Computed values

an isolated pair of neutral Cr and Ba atoms, lowest electronic state found, spin-unrestricted
functional: scalar-relativistic r²SCAN
mean-square total spin ⟨S²⟩ at a distance of 1.3 Å: 1.00
mean-square total spin ⟨S²⟩ at a distance of 1.4 Å: 1.00
mean-square total spin ⟨S²⟩ at a distance of 1.5 Å: 1.00
mean-square total spin ⟨S²⟩ at a distance of 1.6 Å: 1.00
mean-square total spin ⟨S²⟩ at a distance of 1.8 Å: 2.23
mean-square total spin ⟨S²⟩ at a distance of 2 Å: 6.25

polar orthorhombic (Pca21) Hf0.5Zr0.5O2 with Al on 12.5% of the cation sites and Nb on 12.5% of the cation sites, stress-free, one quasi-random Hf12Zr12Al4Nb4O64 cell, uniform polarization reversal through the tetragonal structure
functional: r²SCAN+rVV10
remark: not checked against measurements; the tetragonal structure is distorted; the reversed state isn't stable
activation energy to reach the tetragonal phase: 14.0 meV per formula unit